Formula, System, Method, Remark, Result
pristine W(110), "reaction Mo(CO)6 → Mo(CO)6* (between the inhibitors) at a full inhibitor layer of isopropanol (bound by iPrOH → C3H7O* + ½ H2; 4.0 per nm²), lateral cell area 1.48 nm², under 10 Pa of gas", transition-state theory on optB88-vdW//r2SCAN+rVV10, "not checked against measurements; from a constrained structure, not a true saddle; the inhibitors move aside, over an unknown barrier; the top may be a constrained point on the way into the layer; with estimated vibrations", "Arrhenius activation energy for reaction from the adsorbed state (250 °C) 1.43 eV; log10 of the surface reaction rate constant relative to the adsorbed state, k in s⁻¹, T = 250 °C -3.4; log10 k_r (reverse reaction, k_r in s⁻¹) at 250 °C -16.6; log10 of the reaction probability per surface collision at 250 °C -15.2"
bare Ru(0001), "reaction TiCl4 → TiCl3* + Cl* at a full inhibitor layer of aniline (bound by aniline → C6H6N* + ½ H2; 1.9 per nm²), 1.57 nm² cell, gas at 10 Pa", transition-state theory on r2SCAN+rVV10, not checked against measurements; with estimated vibrations, "Arrhenius activation energy for reaction from the adsorbed state (250 °C) 0.08 eV; log10 of the first-order pre-exponential factor for reaction of the adsorbed species in s⁻¹ at 250 °C 13.1; log10 of the surface reaction rate constant relative to the adsorbed state, k in s⁻¹, T = 250 °C 12.3; log10 k_r (reverse reaction, k_r in s⁻¹) at 250 °C 10.7; lg(r_f / s⁻¹) per site, reverse reaction excluded, T = 250 °C 4.2"
"methylated a-SiO2 representing SiOCH, with surface densities of 2.8 nm⁻² for Si-CH3 and 1.4 nm⁻² for OH", "reaction O-H* + Si(nBu)(OH)3 → O-Si(nBu)(OH)2* + H2O (Si(nBu)(OH)3 = butyltrihydroxysilane), lateral cell area 1.45 nm², under 10 Pa of gas", transition-state theory on rev-vdW-DF2//r2SCAN+rVV10, this method missed its lab check on sticking probabilities; one patch of a glass that a learned potential made; the slab may have a lower form; with estimated vibrations, "Arrhenius activation energy for reaction from the adsorbed state (250 °C) 1.30 eV; log10 of the surface reaction rate constant relative to the adsorbed state, k in s⁻¹, T = 250 °C 0.0; log10 k_r (reverse reaction, k_r in s⁻¹) at 250 °C 3.6; log10 of the reaction probability per surface collision at 250 °C -10.7"
non-crystalline HfO2 with 6.7 surface OH groups per square nanometer, "reaction OH* + Si(nBu)(OH)3 → C4H11O3Si* + H2O (Si(nBu)(OH)3 = butyltrihydroxysilane), lateral cell area 1.19 nm², under 10 Pa of gas", transition-state theory on ωB97M-V//r2SCAN+rVV10, r2SCAN+rVV10 missed its lab check on sticking probabilities; a lower path may exist; one patch of a glass that a learned potential made; with estimated vibrations, "Arrhenius activation energy for reaction from the adsorbed state (250 °C) 0.41 eV; log10 of the surface reaction rate constant relative to the adsorbed state, k in s⁻¹, T = 250 °C 8.8; log10 k_r (reverse reaction, k_r in s⁻¹) at 250 °C 6.2; log10 of the reaction probability per surface collision at 250 °C 0.0"
a-Si3N4 with 4.3 NH2/nm² and 4.3 NH/nm², "reaction [C5H7O2]* + HfCp(OMe)3 → OMe* + [C5H7O2]Hf(C5H5)(OMe)2 (HfCp(OMe)3 = (cyclopentadienyl)trimethoxohafnium) at a full inhibitor layer of acetylacetone (enol) (bound by Hacac + NH2* → C5H7O2* + NH3; 3.4 per nm²), lateral cell area 1.16 nm², under 10 Pa of gas", transition-state theory on HSE06-D3(BJ)//r2SCAN+rVV10, "not checked against measurements; from a constrained structure, not a true saddle; its edge-sharing tetrahedra may be unusually reactive; one patch of a glass that a learned potential made; the slab has a lower form; with estimated vibrations", "Arrhenius activation energy for reaction from the adsorbed state (250 °C) 4.63 eV; log10 of the surface reaction rate constant relative to the adsorbed state, k in s⁻¹, T = 250 °C -35.6; log10 of the reaction probability per surface collision at 250 °C -46.6"
bare amorphous Al2O3, "reaction aniline → NHPh* + H* (by N-H scission), 1.11 nm² cell, gas at 10 Pa", transition-state theory on rev-vdW-DF2//r2SCAN+rVV10, this method missed its lab check on sticking probabilities; one patch of a glass that a learned potential made, "Arrhenius activation energy for reaction from the adsorbed state (250 °C) 0.72 eV; log10 of the surface reaction rate constant relative to the adsorbed state, k in s⁻¹, T = 250 °C 6.3; log10 k_r (reverse reaction, k_r in s⁻¹) at 250 °C 6.1; lg(r_f / s⁻¹) per site, reverse reaction excluded, T = 250 °C 4.4"
pristine Cu(111), "reaction Zr(NMe2)4 → C8H23N4Zr* + H* (by C-H scission; Zr(NMe2)4 = tetrakis(dimethylamido)zirconium) at a full inhibitor layer of acetic acid (bound by AcOH → C2H3O2* + ½ H2; 6.7 per nm²), less one molecule per cell,, lateral cell area 1.48 nm², under 10 Pa of gas", transition-state theory on r2SCAN+rVV10, "not checked against measurements; an unconfirmed saddle; the inhibitors move aside, over an unknown barrier; with estimated vibrations", "Arrhenius activation energy for reaction from the adsorbed state (250 °C) 0.37 eV; log10 of the first-order pre-exponential factor for reaction of the adsorbed species in s⁻¹ at 250 °C 10.7; log10 of the surface reaction rate constant relative to the adsorbed state, k in s⁻¹, T = 250 °C 7.1; log10 k_r (reverse reaction, k_r in s⁻¹) at 250 °C 6.6; log10 of the reaction probability per surface collision at 250 °C -4.2"